With r2SCAN meta-GGA, we obtain for wurtzite GaN alloyed with B at 25% of the cation sites (stress-free, one quasi-random Ga36B12N48 cell, single domain) (remark: the same calculation in r2SCAN+rVV10 missed its lab check) a d33 piezoelectric coefficient of 0.1 pm/V, a d31 piezoelectric coefficient of -0.6 pm/V, a d15 piezoelectric coefficient of -1.3 pm/V and a d33,f with in-plane substrate clamping, along c of -0.26 pm/V.
With HSE06 hybrid DFT, we obtain for hexagonal wurtzite Al₀.₇₅Sc₀.₂₅N with a cation-site Ti fraction of 8.33% and an anion-site C fraction of 8.33% (stress-free, one quasi-random Al32Sc12Ti4C4N44 cell, single domain) (remark: the same calculation in r2SCAN+rVV10 missed its lab check) a d33 piezoelectric coefficient of 20.7 pm/V, a d31 piezoelectric coefficient of -7.2 pm/V, a d15 piezoelectric coefficient of -1.7 pm/V and a d33,f with in-plane substrate clamping, along c of 11.93 pm/V.